When the protonolysis reaction MoF₆(g) + HCl(g) → MoClF₅(g) + HF(g) is calculated with PBE0-D3(BJ)//ωB97X-D3(BJ) (remark: the same calculation in ωB97M-V missed its lab check on activation energies; part of the path wasn't followed, so the barrier may be higher), the activation enthalpy at 298 K (from separated reactants, singlet path) is 84.5 kJ/mol.
We ran ωB97M-V//ωB97X-D3(BJ) on the gas-phase dissociation of the loosely bound N₂H⁻ complex into NH⁻ and N (parent molecule: diazenyl radical) (remark: not checked against measurements) and found that its dissociation energy at 0 K is 6.86 eV.
When the breaking of the Al-N bond in a cluster model of AlN, Al(OH)₂(H₂O)-NHAl(OH)₂(H₂O), on reaction with H₂SO₄ in the aqueous phase (extra explicit H2O: 3, etchant: 1 mol/L, preassociated, pathway: metal binds incoming ligand first) is calculated with ωB97M-V/SMD//B3LYP-D4 (remark: this method missed its lab check; includes the metal's uptake of water; the metal may hold too few waters; forms with a further bridge, which can be much lower, were left out), the Gibbs energy of the reactant complex relative to the separated reactants (25 °C) is -34.7 kJ/mol, the Gibbs energy of the first transition state relative to the separated reactants (Al-O forms and H transfer, 25 °C) is -26.6 kJ/mol, the Gibbs energy of the intermediate relative to the separated reactants (with the bond whole and a new group other than water on the metal, 25 °C) is -98.2 kJ/mol, the Gibbs energy of the second transition state relative to the separated reactants (Al-N breaks, 25 °C) is -7.6 kJ/mol and the Gibbs energy of the product complex relative to the separated reactants (25 °C) is -92.3 kJ/mol.
We ran rev-vdW-DF2//r2SCAN+rVV10 on the reaction Hf* + F* + C2H6(g) → Hf(C2H5)* + HF(g) at a top Hf atom (originally bonded to already come out onto the surface, 6.3 Å from its site, and has 6 F) on fluorinated m-HfO₂(1̄11) with 18.3 F/nm² (on a reconstructed surface, cell area 1.31 nm²) (remark: not checked against measurements; the surface has many rebuilt forms, and lower ones may exist; the surface is metastable, as it has a lower form) and found that its reaction energy of the ligand's uptake is 2.33 eV.
We ran r2SCAN on Ru_B in c-BN and found that its distance from the Ru atom to its nearest neighbour, N (charge +2) is 1.80 Å, its displacement of the Ru atom from the lattice site (charge +2) is 0.03 Å, its distance from the Ru atom to its nearest neighbour, N (charge 0) is 1.86 Å, its displacement of the Ru atom from the lattice site (charge 0) is 0.11 Å, its distance from the Ru atom to its nearest neighbour, N (charge -1) is 1.88 Å and its displacement of the Ru atom from the lattice site (charge -1) is 0.06 Å.
We ran LDA on antipolar orthorhombic Pbca Hf₀.₅Zr₀.₅O₂ with a gadolinium cation fraction of 6.25% and a compensating oxygen-vacancy concentration of 1.56% of O sites (coherent with the (001) plane of the polar phase at +1% biaxial strain, in its own most stable orientation, one SQS supercell (Hf₁₅Zr₁₅Gd₂O₆₃)) (remark: not checked against measurements) and found that its energy relative to the polar Pca21 film is -15.8 meV per formula unit.
We ran RPBE + Boltzmann transport on LuGa3 [Pm-3m] (remark: the same calculation in r2SCAN missed its lab check) and found that its phonon-limited resistivity at 295 K is 14.2 μΩ cm, its phonon-limited resistivity at 373 K is 17.9 μΩ cm and its phonon-limited resistivity at 673 K is 31.6 μΩ cm.
When gaseous (SiH3)2O (name: disiloxane) is calculated with ωB97M-V//ωB97X-D3(BJ), the change in the cation's energy on relaxing from the neutral's geometry is -0.39 eV.
We ran HISS on Pt_Si in α-quartz SiO₂ (total magnetic moment 2 μB for q = 0 and 1 μB for q = -1) (remark: this method missed its lab check) and found that its transition level above valence band (0/-1) is 3.78 eV and its transition level below conduction band (0/-1) is 5.19 eV.
We ran r2SCAN on HSE06 geometries on V_Zn in wurtzite ZnO (charge 0, spin 1, about Cs symmetry, nucleus: Zn with 4 O at 1.93 to 2.01 Å, 2.01 Å from the atom with the most spin, mean of 2 alike) and found that its quadrupole coupling eQVzz/h of ⁶⁷Zn is 10.8 MHz and its net spin on the atom (in its Voronoi cell) is 0.015 electrons.
We ran binary-encounter-Bethe (BEB) theory on Hartree-Fock orbitals with an ωB97M-V threshold on gaseous RuI3 (name: ruthenium triiodide) (remark: not checked against measurements; Hartree-Fock's electronic state may differ from DFT's) and found that its total electron-impact ionization cross section at 70 eV is 18.9 Å², its total electron-impact ionization cross section at 100 eV is 17.5 Å², its total electron-impact ionization cross section at 200 eV is 13.1 Å², its total electron-impact ionization cross section at 500 eV is 7.37 Å² and its total electron-impact ionization cross section at 1000 eV is 4.40 Å².
We ran r2SCAN+rVV10 on a Mo atom (bonded to 2 O and 2 Cl, and to 3 Co and 2 Si of the surface) of intact adsorbed MoO2Cl2 on bare CoSi2(111), ending in a Si-Co-Si trilayer (coverage 0.91 per nm²) (remark: partly dissociated, with a bond stretched by over 18%) and found that its longest bond length Mo-Si (to the surface) is 2.57 Å and its height above the adsorbate-free surface's top heavy atom is 1.0 Å.